Within r2SCAN shifted to the HSE06 gap, BaZnV2O7 [P2_1/c] is found to have a refractive index at 589 nm (perpendicular to the ab plane) of 1.99, a refractive index at 589 nm (along b) of 2.07 and a refractive index at 589 nm (along a) of 2.09.